Simulation summary

| compound | system | theory | remark | C_Q (e²qQ/h) of ¹¹⁵In [MHz] |
|---|---|---|---|---|
| amorphous InGaZnO4 (cooled at 3 K/ps) | In atom (bonded to 6 O; 3.51 Å from the defect) at an O vacancy holding two H (charge 0; as two H on metals; the missing O was bonded to 2 In and 1 Ga; nearest metals Ga at 1.9 Å, In at 2.0 Å, In at 2.5 Å, Zn at 3.1 Å and Ga at 3.4 Å) | HSE06 on r2SCAN geometries | such values missed their lab check, which had only other elements; a learned potential made the glass | 206 |